Within optB86b-vdW, trigonal H$_6$LiNaO$_6$Pt [P3] (remark: doubtful: it includes the strain energy of another functional's geometry) is found to have an energy relative to the composition-weighted average of Li$_2$H$_6$PtO$_6$ and Na$_2$H$_6$PtO$_6$ in their P$\bar{3}$ forms of 10.39 meV per atom.